DFT results

BaAl₂As₂ in P6₃/mmc
functional: r2SCAN+rVV10
E_form: -0.79 eV atom⁻¹

KNaCrO₄ in P-1, without spin polarization
functional: r2SCAN
E_form: -2.08 eV atom⁻¹